Computed values

r2SCAN+rVV10//rev-vdW-DF2 gives Al(CH3)2Cl adsorbed on Al-terminated θ-CuAl2(001) precovered with 2.2 Me-amd per nm² (1.83 nm² cell, Me-amd: N,N'-dimethylacetamidinate) (remark: the same calculation in rev-vdW-DF2 missed its lab check on clean surfaces; the layer rearranges into a lower form than its reference; the clean surface's cell may differ in width) an adsorption energy relative to that on the clean surface (positive = destabilized) of -0.25 eV. r2SCAN with semicore states gives an O atom (bonded to 3 Ga at 1.85 to 1.98 Å) in indium gallium oxide (amorphous, 1 In per 5 Ga) (defect-free quenched configuration #8) (remark: such values missed their lab check; a learned potential made the glass) a ¹⁷O NMR quadrupolar coupling parameter C_Q of 5.25 MHz. HSE06 hybrid DFT gives sulfur incorporated on the arsenic sublattice neighboring a gallium vacancy (S<sub>As</sub>–V<sub>Ga</sub>) in CuAu-type GaInAs<sub>2</sub> (ordered alloy, ground-state structure in each charge state) (remark: not checked against measurements) a lowest principal elastic dipole moment at charge -2 and E<sub>F</sub> = E<sub>v</sub> (positive sign: defect expands the lattice) of -8.3 eV, an intermediate principal value of the elastic dipole tensor (positive = expansive) for charge state -2, Fermi level at the VBM of -6.2 eV and a P<sub>max</sub>(q = -2, E<sub>F</sub> = E<sub>VBM</sub>), largest eigenvalue of the elastic dipole tensor (positive = expansion) of -3.9 eV. optB86b-vdW on r2SCAN geometries gives Nb migration by the vacancy mechanism in TiSi (space group Pnma) (on Ti's site, paired with a vacancy of Ti, axes b < c < a) (remark: the same calculation in r2SCAN missed its lab check) a diffusion activation energy at constant vacancy concentration of 3.65 eV. r2SCAN molecular dynamics gives the recoil ejection of Cl from the surface of initially bare Cu(111), then modified (added Cl: 9.1 per nm²) (kick along the outward normal to the Cl atom, which has 3 Cl-Cu bonds to the surface and is outermost, 0.66 nm² cell at 0 K, one trajectory after a recoil of 3.021 eV) a maximum restoring force on the Cl atom of 1.72 eV/Å, a height gained by the chlorine atom at the force maximum of 0.65 Å, an ejection angle from the surface normal as the Cl clears the surface of 7 °, a kinetic energy of Cl parallel to the surface at the moment of escape of 0.01 eV, a slab kinetic energy as the Cl atom clears the surface of 0.18 eV and a maximum substrate atom displacement at the moment of Cl escape of 0.35 Å. DD-r2SCAN predicts that O on N's site next to interstitial H in wurtzite GaN (space group P63mc) (net spin 1 μB at charge +1 and 0 μB at charge 0, in a metastable form at charge 0) (remark: one charge is never the lowest (negative U); the pair isn't bound at some charges; such values missed their lab check) has a vertical electron photoionization energy of the defect in charge state 0 of 1.44 eV and a photon energy of vertical emission on hole capture at charge 0, if radiative of 2.25 eV. rev-vdW-DF2 gives IrCl(CO)<sub>3</sub> on the (111) surface of iridium precovered with 6.8 chlorine atoms per nm² (lateral cell area: 1.03 nm²) a shortest iridium-iridium bond from adsorbate to surface of 2.67 Å, a nearest surface Ir distance from adsorbate C of 1.97 Å, a nearest surface Ir distance from adsorbate Cl of 2.38 Å, a longest iridium-carbon bond length in the adsorbate of 2.11 Å, a longest carbon-oxygen bond length in the adsorbate of 1.18 Å and an iridium–chlorine bond length in the adsorbate of 2.48 Å. HSE06 on r2SCAN geometries gives a Zn atom (bonded to 4 O; 3.03 Å from the defect) at an O vacancy holding one H (charge -1; as H on metal; the missing O was bonded to 2 In, 1 Ga and 1 Zn; nearest metals Ga at 1.6 Å, In at 2.1 Å, In at 2.2 Å, Zn at 2.9 Å and Zn at 3.0 Å) in non-crystalline In–Ga–Zn oxide with [In]:[Ga]:[Zn] = 3:2:1 (remark: such values missed their lab check; a learned potential made the glass; it may ionize in a larger cell; metals trap two of the electrons, and in HSE06 such forms are almost never as stable as charge +1) a ⁶⁷Zn NMR quadrupolar coupling parameter C_Q of 30.3 MHz. PBEsol on r2SCAN+rVV10 geometries predicts that a freestanding (011)-oriented ZrO<sub>2</sub> thin film 8 cation layers thick, cut from the ferroelectric orthorhombic Pca2_1 phase (polar axis ∥ c, 3 O removed and 3 NH put in instead at each surface of a 38 Å² cell) (remark: not checked against measurements; sensitive to the arrangement of H) has an electron potential energy in vacuum outside the positive polar surface minus that outside the negative one of -0.39 eV. rev-vdW-DF2 predicts that the reaction HCOOH* → COOH* + H* on Ru(0001) precovered with 2.9 CH2CHCH2 per nm² (1.02 nm² cell) (remark: not checked against measurements) has a reaction energy with each species adsorbed separately of -0.81 eV. RPBE on rescaled r2SCAN geometries predicts that interstitial P in IrO2 (space group P42/mnm) (most stable site, P next to 3 O, host Ir displaced off the lattice sites, P taken from PH3 with release of H2) (remark: not checked against measurements) has a solution energy without ZPE correction of 2.14 eV and a ZPE-corrected solution energy (ZPE from r2SCAN) of 2.03 eV. HSE06 on r2SCAN geometries gives an O atom (neighbours Zn at 2.00 Å (which has 4 O), In at 2.11 Å (5 O), In at 2.17 Å (5 O), In at 2.26 Å (4 O); 2.55 Å from the defect) at an O vacancy with one H 2.4 Å away (charge 0; as H on metal; the missing O was bonded to 2 In and 2 Zn; the metals nearest to the vacant site are In at 1.8 Å, In at 2.0 Å, In at 2.5 Å, Zn at 2.5 Å and Zn at 2.8 Å) in non-crystalline In–Ga–Zn oxide with [In]:[Ga]:[Zn] = 5:1:6 (remark: not checked against measurements; a learned potential made the glass; it may ionize in a larger cell; this form is never the stable one in HSE06) a ¹⁷O isotropic hfcc of -43.2 MHz, a smallest-magnitude principal value of the ¹⁷O hyperfine tensor of -34.4 MHz, a ¹⁷O hyperfine coupling A<sub>yy</sub> (intermediate-magnitude principal value) of -34.8 MHz and a principal ¹⁷O HFCC (largest in magnitude) of -60.3 MHz. r2SCAN+rVV10 predicts that a free-standing (010) film of 6 cation layers cut from antipolar orthorhombic (Pbca) Hf0.5Zr0.5O2 (indexed on a 10.0 × 5.2 × 5.1 Å cell, Hf and Zr in alternate planes, with 2 HF taken up on each face per 51 Å² cell) (remark: not checked against measurements; sensitive to the arrangement of H) has a vacuum-level difference ΔE<sub>vac</sub> between the two sides (absolute value) of 0.08 eV. LAK on r2SCAN geometries gives an O atom (neighbours Ga at 1.89 Å (which has 4 O), Ga at 1.96 Å (4 O), Ga at 1.98 Å (4 O), Zn at 2.19 Å (4 O); 3.83 Å from the defect) at an O vacancy (charge +2; the missing O was bonded to 3 Ga; nearest metals Ga at 2.4 Å, Ga at 2.8 Å, Ga at 2.9 Å, Ga at 3.2 Å and Ga at 3.3 Å) in non-crystalline In–Ga–Zn oxide with [In]:[Ga]:[Zn] = 1:4:1 (remark: such values missed their lab check; a learned potential made the glass; includes a lasting rearrangement of the glass) a ¹⁷O NMR quadrupolar coupling parameter C_Q of 3.33 MHz and an EFG asymmetry parameter η of 0.32. r2SCAN on r2SCAN+rVV10 geometries predicts that a surface O atom (bonded to 2 Hf, and to Si of the adsorbate; level with the adsorbate-free surface's top heavy atom) beside intact adsorbed trisilylamine on bare monoclinic HfO2(-111) (coverage 0.76 per nm²) (remark: at best metastable, as a reacted form is lower) has a ground-state partial charge on O from Bader analysis of -1.47 e and a q<sub>Bader</sub>(O) with the core hole (hole charge included) of -0.88 e. r2SCAN+rVV10 gives the reaction Si-C + HCl → Si-Cl + H-C of one molecule with one Si-C bond in non-crystalline SiC hydrogenated to 42 at.% H (cell formula Si<sub>40</sub>C<sub>44</sub>H<sub>60</sub>) (at one 1.89 Å bond picked for a low product, with the attacked Si bonded to 4 C, and the leaving C to 1 H and 3 Si at angles of 84°, 113° and 116° to the bond, in the product) (remark: the glass is a bond-switching model) a Bader charge on the attacked Si atom of 2.78 e, a Bader charge on the leaving C atom of -1.39 e, an AIM charge on the chlorine atom from the reactant molecule of -0.77 e and a net atomic charge of the transferred H from Bader analysis of 0.04 e.